Computed values

hydroxylated α-cristobalite SiO2(101) with 4.9 single silanols per nm², reaction O-H* + SiMe3Cl → O-SiMe3* + HCl (first ligand exchange), 1.63 nm² supercell | RPBE//r2SCAN+rVV10 (remark: r2SCAN+rVV10 missed its lab check on barriers) | activation barrier (from the adsorbed state) 1.27 eV | transition-state energy (relative to the separated reactants) 1.38 eV | reverse barrier (from the adsorbed products) 0.86 eV | overall barrier (largest rise from any state to a later one, desorption included) 1.38 eV
gas-phase reaction ZnMe(OtBu) → ZnMe(OH) + Me2C=CH2 | PBE0-D3(BJ) | magnitude of the transition state's imaginary frequency 1866 cm-1 | C-H distance in the transition state (breaking bond) 1.389 Å | O-C distance in the transition state (breaking bond) 1.889 Å | O-H distance in the transition state (forming bond) 1.239 Å